According to DFT (PBEsol), BaS₂ (barium disulfide) (space group Immm, orthorhombic) has a lowest optical phonon frequency at Γ (imaginary shown as negative) of 95.89 cm^-1.
According to DFT (r2SCAN), CaNiGeSi2 (space group I4mm) has a lowest optical phonon frequency at Γ (imaginary shown as negative) of 120.5 cm^-1.
According to DFT (PBEsol), W4Nb3Mo (space group Cm) has a lowest optical phonon frequency at Γ (imaginary shown as negative) of 144.1 cm^-1.
According to PET-MAD-S 1.6+D3(BJ) (machine-learned potential), InAl4As4Bi (space group R3m) has a lowest optical phonon frequency at Γ (imaginary shown as negative) of 35.59 cm^-1, a directionally averaged lattice thermal conductivity κL at 300 K of 19.00 W/(m·K), a κL (⊥ c, 300 K) of 23.80 W/(m·K), a c-axis lattice thermal conductivity at 300 K of 9.375 W/(m·K) and an isotropic average of the lattice thermal conductivity tensor at 300 K in the absence of isotopic disorder of 19.01 W/(m·K).
At the SevenNet-l3i5 (machine-learned potential) level, AlW₂C₂ (space group Immm, orthorhombic) (remark: doubtful: it relaxed to a cell whose proportions differ from the given one's by over 8%) shows a lowest optical phonon frequency at Γ (imaginary shown as negative) of 114.2 cm^-1.
According to HSE12, VWIrCu (space group Pmmm, orthorhombic) has a lowest optical phonon frequency at Γ (imaginary shown as negative) of 114.2 cm^-1.
At the HISS level, Ni₂AgZn (space group Fm3̄m, cubic) (P = 16 GPa) shows a lowest optical phonon frequency at Γ (imaginary shown as negative) of 202.3 cm^-1.
According to rVV10, KSnFI2 (space group P21/m) (-1.5% biaxial strain in the (001) plane) has a lowest optical phonon frequency at Γ (imaginary shown as negative) of 32.86 cm^-1.
According to DFT (PBEsol), V₂Pd (space group P4/nmm, tetragonal) (P = 4 GPa) has a lowest optical phonon frequency at Γ (imaginary shown as negative) of 93.10 cm^-1.
At the hybrid DFT (HSE06) level, cubic calcium zirconium hexafluoride shows a lowest optical phonon frequency at Γ (imaginary shown as negative) of 34.46 cm^-1.
At the PET-MAD-S 1.6 (machine-learned potential) level, MnRe₃Ga₄Si₄ (space group I4mm, tetragonal) (uniaxially strained by +3% along [110], zero transverse strain) shows a lowest optical phonon frequency at Γ (imaginary shown as negative) of 95.03 cm^-1.
According to DFT (r2SCAN), AlB₂As₃ (space group I4̄m2, tetragonal) (P = 10 GPa) has a lowest optical phonon frequency at Γ (imaginary shown as negative) of 102.2 cm^-1.
At the DFT (r2SCAN) level, Ca₂AlGaNb₂O₁₀ (space group C2, monoclinic) shows a lowest optical phonon frequency at Γ (imaginary shown as negative) of -62.42 cm^-1, an average high-frequency dielectric constant of 4.066 and a mean long-wavelength refractive index of 2.016.
At the r²SCAN+D3(BJ) level, PbBrI (space group R-3m) (+2% biaxial strain in the (0001) plane, other dimensions held) shows a lowest optical phonon frequency at Γ (imaginary shown as negative) of 13.89 cm^-1.
According to DFT (r2SCAN), Hf₂CoN (space group Cmcm, orthorhombic) has a lowest optical phonon frequency at Γ (imaginary shown as negative) of 28.81 cm^-1.
At the r²SCAN+rVV10 level, SnGe₃S₄ (space group Pm, monoclinic) ((001)-plane biaxial strain: +2.4%, cell clamped out of plane) shows a lowest optical phonon frequency at Γ (imaginary shown as negative) of 44.37 cm^-1.